Computed values

Calculations on As substituting for S (site 4 of 4) in Cd4HgS4Se in P1 (1 in 16) with DFT-PBEsol yield an energy of substitution of 1.83 eV.

Calculations on the Ag_Nb defect in LiNbO2 (lithium niobium oxide) in P63/mmc, no. 194 (1 in 8) with vdW-DF2 (remark: doubtful: it includes the strain energy of another functional's geometry) yield an energy of substitution of 6.10 eV.

With DFT-PBEsol, we obtain for C substituting for Ge (next to 2 Ge and 2 Si) in SiGe in P-4m2 (1 in 32) an energy of substitution of 1.64 eV.

With DFT-PBEsol, we obtain for the Pb_Ti defect in ZrTiTa2Si8 (zirconium titanium tantalum silicide) in Pmm2, no. 25 (1 in 4) an energy of substitution of 6.10 eV.